Calculated properties

Task: estimate the DFT (r2SCAN) result for the (10-10) surface of Ti3SnN2 in P63/mmc.
Answer: surface formation energy 1.36 J/m^2

Task: estimate the DFT (PBEsol) result for Rh₄Sr₃ in Immm.
Answer: B_0 57 GPa

Q: What does DFT (r2SCAN) give for AgAuO₄Sc₂ in Pmmn?
A: The mass per unit volume is 6.91 g/cm^3, the decomposition energy (negative if stable) is 2 meV atom⁻¹ and the cohesive energy E_c is 5.69 eV/atom.

Task: estimate the DFT (r2SCAN) result for the H₄MgRb₂ (001) surface in Pnma.
Answer: surface formation energy 0.19 J/m^2

Task: estimate the DFT (PBEsol) result for the N₁₀Si₂Ta₂Ti₅ (0001) surface in P3̄m1.
Answer: surface formation energy 0.03 J/m^2

Task: estimate the r²SCAN (on a learned potential's structures, which DFT didn't relax again where its forces were small, with any size correction from that potential's own relaxations) result for O₁₂SrW₆ in R3̄ (ion: O, by: vacancy, directions: 1).
Answer: migration energy for vacancy-mediated O diffusion along the most favorable pathway 1.62 eV

Q: What does DFT (r2SCAN) give for pyrite-type iridium(IV) selenide?
A: The net magnetization is 0.00 μB per atom.

Task: estimate the r²SCAN+rVV10, against HSE06's band edges result for interstitial H in Na2CuSb in Cmcm.
Answer: donor ionization energy 0.60 eV, acceptor level above the VBM 0.74 eV, depth of the defect's deepest level from the nearer band edge 0.38 eV and ΔE_form(H_i, q = +1) at the VBM 0.82 eV

Task: estimate the DFT (r2SCAN) result for CrNiP2 in P63/mmc.
Answer: shear modulus 88 GPa and E 216 GPa

Q: What does DFT (r2SCAN) give for Cd₂O₇Rh₂ in Fd3̄m?
A: The net magnetization is 0.32 μB per atom.

Q: What does DFT (r2SCAN) give for dipotassium pentafluoroaluminate in Cmcm?
A: The ΔH_f is -3.49 eV/atom.

Q: What does HSEsol give for normal spinel Mg2SnO4 in Fd-3m?
A: The cell volume per atom is 11.0 Å^3/atom.

Task: estimate the r²SCAN+U+rVV10 result for Fe₅H₉O₄₉PbS₁₂ in P1.
Answer: cell volume per atom 11.9 Å^3/atom

Task: estimate the DFT (r2SCAN) result for B₈Br₃Ir₆Pd₂ in P1̄.
Answer: shear modulus 22 GPa and E 55 GPa

Q: What does DFT (r2SCAN) give for BiGa₃Ge₁₁TeZr₈ in Amm2?
A: The mass per unit volume is 7.52 g/cm^3 and the N(E_F) is 0.264 per eV per atom.

Task: estimate the DFT (r2SCAN) result for AgPd7S8 in P2/m.
Answer: shear modulus 31 GPa and E 87 GPa

Task: estimate the r²SCAN+rVV10 result for Ba2La3Pt3 in P63/mcm.
Answer: net magnetization 0.00 μB per atom

Task: estimate the r²SCAN+D4 result for BiS₂SbTe in Pnma.
Answer: ΔH_f -0.28 eV/atom

Q: What does DFT (r2SCAN) give for AsBa₆Mo₅O₂₄ in P1̄?
A: The decomposition energy (negative if stable) is 35 meV atom⁻¹.

Task: estimate the r²SCAN+rVV10 result for As₂CsPTh₂ in P3m1.
Answer: mass per unit volume 6.73 g/cm^3, decomposition energy (negative if stable) 22 meV atom⁻¹ and cohesive energy E_c 5.17 eV/atom

Task: estimate the DFT (r2SCAN) result for Ge₃Ni₂Zn in R3m.
Answer: cell volume per atom 14.8 Å^3/atom

Task: estimate the hybrid DFT (HSE06) result for CeO₄₀Sn₄TcTi₁₄ in P1.
Answer: calculated VBM–CBM gap 2.75 eV

Task: estimate the DD-RSH-CAM result for DyO₆Tm₃ in R3 (remark: 4f levels left out).
Answer: calculated difference between the lowest direct and fundamental band gaps (E_dir − E_g) in DD-RSH-CAM 0.10 eV

Q: What does HSE06+D3 give for Cu3BSe3 in Pnma?
A: The ΔH_f is -0.11 eV/atom.

Task: estimate the RPBE result for the As₂IrNiTb (112) surface in P4/nmm (remark: on (112), C next to Ir, O to Ni and Tb).
Answer: RPBE dissociative adsorption energy of CO₂ (adjacent fragments) -0.19 eV

Task: estimate the GW (G0W0@r²SCAN) result for rubidium metaborate in R3̄c.
Answer: calculated VBM–CBM gap 7.31 eV

Q: What does DFT (r2SCAN) give for Al₂CuNaS₄ in Pc?
A: The shear modulus is 22 GPa and the E is 60 GPa.

Q: What does r²SCAN+rVV10 give for divanadium pentasulfide in P3̄m1?
A: The ΔH_f is -0.74 eV/atom.

Task: estimate the DFT (r2SCAN) result for Au₄Mn₅Rh₄Sn in Pmmn.
Answer: cell volume per atom 15.6 Å^3/atom

Q: What does DFT (r2SCAN) give for NOTi₂ in P6₃/mmc?
A: The mass per unit volume is 5.37 g/cm^3, the decomposition energy (negative if stable) is 50 meV atom⁻¹, the cohesive energy E_c is 6.57 eV/atom and the N(E_F) is 0.38 per eV per atom.

Task: estimate the hybrid DFT (HSE06) result for N₄Si₂Sn in R3̄.
Answer: calculated VBM–CBM gap 4.00 eV

Q: What does r²SCAN+rVV10 give for Au₃Pb₇Pt₇Sc₃Sn₃Th₃Zr₄ in R3m?
A: The cell volume per atom is 23.6 Å^3/atom.